First-principles data

## galena (PbS) in Fm-3m, In on Pb's site
HSE06 results
distance from the In atom to its nearest neighbour, S (charge +1): 2.65 Å
displacement of the In atom from the lattice site (charge +1): 0.00 Å
distance from the In atom to its nearest neighbour, S (charge -1): 3.07 Å
displacement of the In atom from the lattice site (charge -1): 0.01 Å